Computed values

SevenNet-0 (machine-learned potential) gives the V$_{Te}^{0}$ defect (site 1 of 8) in ordered Hf$_{0.5}$Ti$_{0.5}$GeTe$_{4}$ (Cm, No. 8) (relative to the pure elements, supercell of 36 atoms) (remark: doubtful: it includes the strain energy of another functional's geometry) a defect formation energy of 1.24 eV.
DFT (PBE) gives the V$_{P}^{0}$ defect (site 2 of 3) in a sheet of As$_{4}$P$_{3}$Br$_{3}$ (relative to the pure elements, supercell of 30 atoms) (remark: doubtful) a defect formation energy of -0.08 eV.
rev-vdW-DF2 predicts that the V$_{S}^{0}$ defect in ordered AlSe$_{0.5}$S$_{0.5}$ (P$\bar{6}$m2, No. 187) (relative to the pure elements, supercell of 32 atoms) (remark: doubtful: it includes the strain energy of another functional's geometry) has a defect formation energy of 3.85 eV.
DFT (PBE) gives the Ge$_{Si}^{0}$ defect (next to 5 Ge, 2 Mo and 3 W) in ordered W$_{0.5}$Mo$_{0.5}$GeSi (Cm, No. 8) (relative to the pure elements, supercell of 36 atoms) a defect formation energy of 0.56 eV.
AM05 gives the Cd$_{Te}^{0}$ defect (next to 3 Cd and 1 Mg) in ordered Mg$_{0.5}$Cd$_{0.5}$Te (R3m, No. 160) (-2% equibiaxial strain in (0001) ∥ cubic {111}, supercell size: 28 atoms, pure elemental reservoirs) (remark: doubtful: it includes the strain energy of another functional's geometry) a defect formation energy of 3.37 eV.
DFT (PBE) gives a neutral Cd vacancy (next to 1 Se and 3 Te) in Cd3SeTe2 (P3m1) (24-atom cell, from the pure elements) a defect formation energy of 2.57 eV.
DFT (LDA) gives the Cu$_{i}^{0}$ defect in Hf$_{3}$S$_{4}$Se$_{2}$ (P$\bar{3}$m1, No. 164) (relative to the pure elements, supercell of 36 atoms) (remark: doubtful: it includes the strain energy of another functional's geometry) a defect formation energy of -0.02 eV.
PBE+D3(BJ) gives the W$_{i}^{0}$ defect in ordered WS$_{1.25}$Se$_{0.75}$ (Pm, No. 6) (relative to the pure elements, supercell of 24 atoms) a defect formation energy of 4.01 eV.
DFT (r2SCAN) predicts that the Sn$_{Hf}^{0}$ defect (4-fold site) in ordered HfSn$_{0.5}$Si$_{0.5}$O$_{4}$ (I$\bar{4}$m2, No. 119) (relative to the pure elements, supercell of 48 atoms) (remark: doubtful: it includes the strain energy of another functional's geometry) has a defect formation energy of 6.29 eV.
MACE-MPA-0+D3(BJ) (machine-learned potential) predicts that the Hf$_{Mg}^{0}$ defect (site 1 of 2) in HfMg$_{4}$N$_{4}$ (P$\bar{4}$3m, No. 215) (relative to the pure elements, supercell of 36 atoms) has a defect formation energy of -0.26 eV.
DFT (PBE) gives the V$_{Si}^{0}$ defect (4-fold site) in Pt$_{2}$Si$_{3}$ (P6$_{3}$/mmc, No. 194) (30-atom supercell, Si-rich conditions) a defect formation energy of 0.74 eV.
PBE+D3(BJ) gives the Bi$_{Se}^{0}$ defect (3-fold site) in Bi$_{3}$Se$_{4}$ (R$\bar{3}$m, No. 166) (28-atom supercell, Bi-rich conditions) a defect formation energy of -0.27 eV.
SevenNet-l3i5 (machine-learned potential) predicts that a neutral Ce-on-Ba antisite (CeBa) in CeBaNaAsO₆ (F4̄3m) (40-atom host supercell, chemical potentials taken from the elemental phases) has a defect formation energy of -0.93 eV.
PET-OMat-S (machine-learned potential) gives the Hg$_{Se}^{0}$ defect (site 2 of 4) in ordered Hg$_{2}$Sn$_{0.5}$Ge$_{0.5}$Se$_{4}$ (C2, No. 5) (relative to the pure elements, supercell of 28 atoms) a defect formation energy of 1.06 eV.
DFT (LDA) gives the Cu$_{i}^{0}$ defect in Sn$_{5}$Si (P$\bar{3}$m1, No. 164) (36-atom supercell, Sn-rich conditions) (remark: doubtful: it includes the strain energy of another functional's geometry) a defect formation energy of 1.20 eV.
DFT (PBEsol) gives a neutral N interstitial in α-NaH2N (Fddd) (32-atom cell, from the pure elements) a defect formation energy of 1.50 eV.
DFT (r2SCAN) gives the Li$_{i}^{0}$ defect in lithium fluoride (Fm$\bar{3}$m, No. 225) (54-atom supercell, Li-rich conditions) (remark: doubtful: it includes the strain energy of another functional's geometry) a defect formation energy of 5.08 eV.
PET-OMAD-S (machine-learned potential) predicts that the V$_{Te}^{0}$ defect in ordered Sn$_{0.25}$Ge$_{0.75}$Se$_{0.75}$Te$_{0.25}$ (Pm, No. 6) (relative to the pure elements, supercell of 32 atoms) (remark: doubtful: it includes the strain energy of another functional's geometry) has a defect formation energy of 2.18 eV.
DFT (PBEsol) predicts that the V$_{O}^{0}$ defect (site 1 of 7) in Ti$_{2}$La$_{2}$SiO$_{9}$ (C2/m, No. 12) (relative to the pure elements, supercell of 28 atoms) (remark: doubtful) has a defect formation energy of 5.55 eV.
DFT (PBE) gives the O$_{i}^{0}$ defect in ordered In$_{0.8}$Ga$_{0.2}$As (Cm, No. 8) (relative to the pure elements, supercell of 30 atoms) a defect formation energy of -0.95 eV.
DFT (PBE) predicts that the F$_{i}^{0}$ defect in AgLaF$_{4}$ (R$\bar{3}$m, No. 166) (relative to the pure elements, supercell of 24 atoms) (remark: doubtful) has a defect formation energy of -1.48 eV.
r2SCAN+rVV10 gives the Vac$_{V}^{0}$ defect (next to 6 S) in ordered VSSe$_{0.5}$Te$_{0.5}$ (P3m1, No. 156) (relative to the pure elements, supercell of 36 atoms) (remark: doubtful: it includes the strain energy of another functional's geometry) a defect formation energy of 5.04 eV.
PET-MAD-S 1.6 (machine-learned potential) predicts that the N$_{i}^{0}$ defect in niobium (Im$\bar{3}$m, No. 229) (relative to the pure elements, supercell of 32 atoms) has a defect formation energy of -2.76 eV.
PBE+D3(BJ) predicts that the V$_{Te}^{0}$ defect in ordered GaTe$_{0.25}$Se$_{0.75}$ (P3m1, No. 156) (relative to the pure elements, supercell of 32 atoms) has a defect formation energy of 1.95 eV.